Simulation summary

According to r2SCAN+rVV10, the reaction GeH4(g) → GeH3* + H* (dissociative adsorption) at two top atoms that surface each other across a trough (bare Si and bare Si) on H-covered Si(110) surface, apart from the reacting sites (1.25 nm² cell) (remark: not checked against measurements) has an E_ads before reaction (negative = bound) of -0.10 eV and a reaction energy with the separated reactants as the zero of energy, to the product of -2.49 eV. At the rev-vdW-DF2//r2SCAN+rVV10 level, the etch step (*O)2TiF2 + HCl(g) → (*O)TiClF2 + *OH (HCl breaking the Ti-O back bond; once the site has reacted with 1 HF; Ti in place of the reacting Si atom; the site also has a dative bond to *OH) on (101)-oriented α-cristobalite SiO₂ with 4.9 single surface silanol groups per square nanometer (1.63 nm² cell) (remark: not checked against measurements) shows an adsorption energy E_ads before reaction (negative = exothermic) of -0.31 eV and a product energy minus the sum of the isolated reactant energies of -0.04 eV.